Calculated properties

RPBE//rev-vdW-DF2 gives the reaction BHOC(CF3)(CHC(CF3)(O))* → hfac* + BH* on Rh(100) (hfac: hexafluoroacetylacetonate) (remark: further bonds break past the saddle) an activation energy (Ea) relative to the adsorbed reactant state of 0.78 eV. RPBE//rev-vdW-DF2 predicts that the reaction Ni(dmap)2* → Ni(dmap)* + dmap* on Ni/Si-terminated NiSi(111) precovered with 3.9 CH3 per nm² (1.54 nm² cell, dmap: 1-dimethylamino-2-propoxide) (remark: a bond is so stretched that an adsorbate may be little more than its pieces; the barrier may be far too high, as the path may not begin at the reactant's lowest pose; the saddle has no imaginary mode on a rigid slab; the layer rearranges into a higher form than its reference, and a lower one may exist; DFT didn't follow the whole path) has an activation energy (Ea) relative to the adsorbed reactant state of 2.15 eV. optB88-vdW//rev-vdW-DF2 gives the reaction Ru(dmpd)2* → Ru(dmpd)* + dmpd* on Ru(0001) precovered with 1.3 dmpd per nm² (1.59 nm² cell, dmpd: 2,4-dimethylpentadienyl) (remark: the same calculation in rev-vdW-DF2 missed its lab check on clean surfaces' barriers; the saddle is mainly another motion than the bond's breaking) an activation energy (Ea) relative to the adsorbed reactant state of 1.15 eV. optB88-vdW//rev-vdW-DF2 gives SiI₃* → SiI₂* + I* on the Mo/Si-terminated (110) surface of tetragonal MoSi₂ (remark: the same calculation in rev-vdW-DF2 missed its lab check) an activation energy (Ea) relative to the adsorbed reactant state of 0.26 eV. rev-vdW-DF2 gives the reaction SiH4* → SiH3* + H* on Si-terminated CoSi2(111) precovered with 2.7 (Cp) per nm² (1.49 nm² cell) (remark: this method missed its lab check on clean surfaces' barriers; the barrier may be too high, as the path starts above the reactants' lowest state; the layer rearranges into a higher form than its reference, and a lower one may exist; the search may have missed a lower arrangement of the layer; the saddle is mainly another motion than the bond's breaking) an activation energy (Ea) relative to the adsorbed reactant state of 0.73 eV, an Ea,rev (from separately adsorbed products) of 1.41 eV and an Ea,app (from the gas-phase reactant) of 0.48 eV. r2SCAN+rVV10//rev-vdW-DF2 gives the reaction Al(CH3)3Cl* → Al(CH3)2Cl* + CH3* on Al-terminated D023-ZrAl3(110) (remark: the same calculation in rev-vdW-DF2 missed its lab check) an activation energy (Ea) relative to the adsorbed reactant state of 0.43 eV. optB88-vdW//rev-vdW-DF2 predicts that the reaction Ir(EtCp)(chd)* → Ir(cyclo[CH2CHCHCHCHCH])(EtCp)* + H* on Ir(100) (chd: 1,3-cyclohexadiene) (remark: the same calculation in rev-vdW-DF2 missed its lab check; an adsorbed state has a lower form, perhaps behind a barrier) has an activation energy (Ea) relative to the adsorbed reactant state of 0.73 eV. r2SCAN+rVV10//rev-vdW-DF2 predicts that HCN* → CN* + H* on Al/Ru-terminated RuAl(110) (remark: the same calculation in rev-vdW-DF2 missed its lab check; the slab's lower magnetic state isn't used) has an activation energy (Ea) relative to the adsorbed reactant state of 1.03 eV and an Ea,app (from the gas-phase reactant) of -1.56 eV. RPBE//rev-vdW-DF2 predicts that the reaction Al(N(CH3)2)3* → Al(N(CH3)2)2* + N(CH3)2* on Al/Ni-terminated NiAl(110) precovered with 2.4 dmap per nm² (1.64 nm² cell, dmap: 1-dimethylamino-2-propoxide) (remark: the surface itself rearranges; the layer rearranges into a higher form than its reference, and a lower one may exist; the layer has a lower arrangement that the search missed; the reactant is unbound in this method, so this means little) has an activation energy (Ea) relative to the adsorbed reactant state of 0.73 eV. r2SCAN+rVV10//rev-vdW-DF2 predicts that the reaction Hf(NH2)CpCl3* → Hf(HCl)Cp(NH)Cl2* on Hf/N-terminated HfN(100) (remark: the same calculation in rev-vdW-DF2 missed its lab check; the path's real top is probably higher; probably too high; only an estimate, as no saddle converged) has an activation energy (Ea) relative to the adsorbed reactant state of 2.69 eV. r2SCAN+rVV10//rev-vdW-DF2 predicts that SiH₂Br₂* dissociation to SiH₂Br* + Br* at the (321) surface of molybdenum (remark: the same calculation in rev-vdW-DF2 missed its lab check; it probably has a faster way to split; the saddle is mainly another motion than the bond's breaking; further bonds break past the saddle) has an activation energy (Ea) relative to the adsorbed reactant state of 0.02 eV and an Ea,app (from the gas-phase reactant) of -1.12 eV. RPBE//rev-vdW-DF2 predicts that the reaction SiI3OCH3* → CH3O* + SiI3* on Si-terminated ZrSi2(021) (axes c < a < b) (remark: the path may rise further; only an estimate, as no saddle converged; further bonds break past the saddle; the reactant is unbound in this method, so this means little) has an activation energy (Ea) relative to the adsorbed reactant state of 0.34 eV.